compound & symmetry & theory & result \\
\hline
Pt2GeSi & Pmn21 & DFT (r2SCAN) & lattice constant a 3.634 Å; lattice constant b 5.741 Å; c lattice constant 6.041 Å; density 12.94 g cm⁻³; ⟨d_NN⟩ 2.456 Å; shortest interatomic distance 2.418 Å \\
scandium gallium nitride ScGaN2 & Fd-3m & DFT (PBEsol) & lattice constant a 8.707 Å; density 5.744 g cm⁻³; ⟨d_NN⟩ 2.162 Å; shortest interatomic distance 2.148 Å \\